Q: What does B2GP-PLYP-D3(BJ)//ωB97X-D3(BJ) give for the gas-phase ion-pair formation e⁻ + HfMe(NMe2) → Hf(NMe2)⁺ + CH3⁻ + e⁻ (remark: not checked against measurements; the spin-orbit correction may lower a closed shell slightly too much)?
A: The thermochemical threshold at 0 K is 8.87 eV.

Q: What does RPBE give for Ga2O3 (gallium(III) oxide) (space group C2/m) (β-gallia-type structure, axes b < c < a, β = 104°, in tension along [010], other stresses relaxed) (remark: the same calculation in r2SCAN missed its lab check; in r2SCAN an instability sets in before the peak)?
A: The ideal tensile strength (ITS, first local maximum in true stress) is 18.3 GPa.

Q: What does ωB97M-V//ωB97X-D3(BJ) give for SiFCl⁻(g) → SiF⁻(g) + Cl(g) (remark: not checked against measurements)?
A: The reaction energy for dissociation at 0 K is 4.66 eV.

Q: What does r2SCAN + dilute-defect thermodynamics give for Si on Ta's site in Ta2Si (space group I4/mcm) (remark: not checked against measurements)?
A: The E_f^eff (300 °C, stoichiometric) is 2.72 eV, the Arrhenius formation energy at 300 °C in Si-rich material (0.2 at.% excess Si) is 0.00 eV and the Arrhenius formation energy at 300 °C in Ta-rich material (0.2 at.% excess Ta) is 6.36 eV.